| Compound | Space group | Case | Functional | Remark | Result |
|---|---|---|---|---|---|
| HfZrO4 | Pc | Mg on Hf's site next to interstitial H, polar orthorhombic phase, Hf and Zr in alternate (001) planes, charge 0, spin 1/2, about C1 symmetry, nucleus: Zr with 7 O at 2.02 to 2.28 Å, 2.27 Å from the atom with the most spin | r²SCAN on HSE06 geometries | this charge is never the stable one | CQ(⁹¹Zr) -32.9 MHz; atomic spin population (Voronoi partitioning) -0.011 electrons |
| monoclinic zirconium oxide | - | Ti_Zr-N_O associate, charge 0, spin 1/2, on the O site with 3 Zr at a mean 2.09 Å, about C1 symmetry, nucleus: Zr with 6 O at 2.05 to 2.25 Å and 1 N at 2.18 Å, 2.18 Å from the atom with the most spin | DD-PBE0 on HSE06 geometries | not checked against measurements; this charge is never the stable one | CQ(⁹¹Zr) -26.5 MHz |